Calculated properties

DFT (r2SCAN) gives CuCrTe2 (R-3m, #166) a bulk modulus B of 50 GPa.

DD-r2SCANH gives Sr3MoO6 (P2_1/c, #14) a calculated Eg (direct) of 4.598 eV.

hybrid DFT (HSE06) gives Ca10N4SeS3 (P1, #1) a V/N of 21.0 Å3/atom.

hybrid DFT (HSE06) predicts that Hf2NbVO8F2 (Cm, #8) (at 2 GPa) has a calculated energy band gap of 4.60 eV.

r2SCAN+D3(BJ) gives C2H8N4O3 (P2_1/c, #14) (at 2 GPa) a lowest Γ-point phonon frequency excluding acoustic modes (imaginary reported as negative) of 59.47 cm-1.

SevenNet-0 (machine-learned potential) gives Ni3AgCuAl3 (Pmm2) (remark: without LO-TO splitting) a highest phonon wavenumber at q = 0 (without LO–TO splitting) of 366 cm-1.

DFT-PBEsol predicts that Ca3Hf2S7 (I4/mmm, #139) has a V/N of 23.3 Å3/atom.

DFT-PBEsol predicts that CdSnAsSb (Cc) (-1% uniaxial strain along [001]) has a V/N of 30.9 Å3/atom.

DFT-PBEsol predicts that Fe5Co2Ni (R3m) has an electronic density of states near the Fermi level (within about 0.2 eV) of 1.064 states/eV per atom, a spin polarization near the Fermi level of -58.92 %, a modulus of rigidity (Hill average) of 91.86 GPa, an isotropic Young's modulus in the Voigt–Reuss–Hill (VRH) scheme of 240.9 GPa, a c11 of 372.0 GPa and a c12 of 155.1 GPa.

DFT (r2SCAN) gives Co2Ir3NiAl6 (Pm, #6) a V/N of 12.6 Å3/atom.

SevenNet-l3i5 (machine-learned potential) gives ScTi2Cr3 (P4/mmm) (remark: not the ground state) a bulk modulus B of 144 GPa.

LAK predicts that Ag3LaGa2O6 (C2/m) (+1% uniaxial strain along [100]) has a calculated energy band gap of 1.60 eV.

SevenNet-0 (machine-learned potential) gives Ag6TeO6 (R-3) (remark: doubtful: it relaxed to a cell whose proportions differ from the given one's by over 8%; without LO-TO splitting) a highest phonon wavenumber at q = 0 (without LO–TO splitting) of 525 cm-1.

hybrid DFT (HSE06) predicts that Ba4Bi2S (I4/mmm) (at 3 GPa) has a V/N of 41.0 Å3/atom.

PET-OMat-S (machine-learned potential) gives BaCa2GaO4F (I4/mcm, #140) (-2% biaxial strain in the (001) plane) a V/N of 13.8 Å3/atom.

hybrid DFT (HSE06) predicts that Bi2TeO6 (Cmce) (at 3 GPa) has a lowest photon energy hν with α ≥ 10 μm⁻¹ of 4.154 eV, a R(589 nm) of 15.38 %, a refractive index at 589 nm of 2.291, an imaginary refractive index (589 nm) of 0.000, a refractive index at 193 nm of 2.912 and an imaginary refractive index (193 nm) of 1.214.